HSEsol predicts that Al2CdLi2Te5 (space group P3m1) has a heat of formation of -0.65 eV per atom.